DFT results

Within r2SCAN+rVV10, GaEt3 adsorbed on fluorinated β-Ga2O3(010), with 2.9 terminal F and 8.7 bridging F per nm² (coverage 0.73 per nm², intact) (remark: the surface is metastable, as it has a lower form; at best metastable, as a reacted form is lower in r2SCAN+rVV10) is found to have a min. d(Ga–F), adsorbate Ga to surface F of 2.11 angstrom, a maximum change in Ga–C bond length upon adsorption of 0.044 angstrom, a maximum change in C–H bond length upon adsorption of 0.028 angstrom and a largest change in C-C bond length on adsorption of -0.010 angstrom.